First-principles data

Within r2SCAN, for the best-conducting or the mean polarisation, Pd9Te4 [P21/c] (remark: above a zero of ε1 at 4.89 eV that is too damped to count) is found to have a ħω_p of the lowest plasmon (most conductive polarisation or polarisation average) of 16.20 eV.

Within r2SCAN, for the best-conducting or the mean polarisation, Ti$_5$VCo$_4$ [P4/mmm] (remark: above a zero of ε1 at 1.02 eV that is too damped to count) is found to have a ħω_p of the lowest plasmon (most conductive polarisation or polarisation average) of 15.80 eV.

Ni$_3$InGe$_2$ [P6/mmm] was studied in r2SCAN, for the best-conducting or the mean polarisation (remark: above a zero of ε1 at 3.10 eV that is too damped to count), where its ħω_p of the lowest plasmon (most conductive polarisation or polarisation average) equals 15.54 eV.

Ho₄GeSi₃ [Pmm2, No. 25] was studied in r2SCAN, for the best-conducting or the mean polarisation (remark: above a zero of ε1 at 1.54 eV that is too damped to count), where its ħω_p of the lowest plasmon (most conductive polarisation or polarisation average) equals 15.27 eV.

Sc$_3$Ni$_4$Ge$_4$ [Immm] was studied in r2SCAN, for the best-conducting or the mean polarisation (remark: above a zero of ε1 at 0.74 eV that is too damped to count), where its ħω_p of the lowest plasmon (most conductive polarisation or polarisation average) equals 17.06 eV.

Within r2SCAN, for the best-conducting or the mean polarisation, Mn4GaAl5 [P4/mmm] (remark: above a zero of ε1 at 1.06 eV that is too damped to count) is found to have a ħω_p of the lowest plasmon (most conductive polarisation or polarisation average) of 17.22 eV.

Ti2ZnN [Cmcm] was studied in r2SCAN, for the best-conducting or the mean polarisation (remark: above a zero of ε1 at 1.34 eV that is too damped to count), where its ħω_p of the lowest plasmon (most conductive polarisation or polarisation average) equals 15.73 eV.

Within r2SCAN, for the best-conducting or the mean polarisation, D024 TiPd$_3$ [P6$_3$/mmc] (remark: above a zero of ε1 at 0.32 eV that is too damped to count) is found to have a ħω_p of the lowest plasmon (most conductive polarisation or polarisation average) of 9.32 eV.

Within r2SCAN, for the best-conducting or the mean polarisation, Nb$_3$Pd [Pm$\bar{3}$n] (remark: above a zero of ε1 at 0.31 eV that is too damped to count) is found to have a ħω_p of the lowest plasmon (most conductive polarisation or polarisation average) of 9.98 eV.

Within r2SCAN, for the best-conducting or the mean polarisation, Ti$_3$Re$_2$Cd [P4/mmm] (remark: above a zero of ε1 at 1.01 eV that is too damped to count) is found to have a ħω_p of the lowest plasmon (most conductive polarisation or polarisation average) of 14.26 eV.

DyNiAl [P$\bar{6}$2m] was studied in r2SCAN, for the best-conducting or the mean polarisation (remark: above a zero of ε1 at 1.42 eV that is too damped to count), where its ħω_p of the lowest plasmon (most conductive polarisation or polarisation average) equals 15.01 eV.

Within PBEsol, for the best-conducting or the mean polarisation, Bi$_3$AsSe$_2$ [C2/c] (wavelength: 555, thickness: 200) (remark: above a zero of ε1 at 6.73 eV that is too damped to count) is found to have a ħω_p of the lowest plasmon (most conductive polarisation or polarisation average) of 16.64 eV.